Calculated properties

- H-covered 4H-SiC(0001) face (H:Si = 1:1 in the top layer) after 3.1 H per nm² are replaced by Cl, 0.98 nm² supercell: r2SCAN+rVV10 (remark: on the hexagonally stacked one of this polytype's two terraces) total number of ruptured back bonds in the cell 0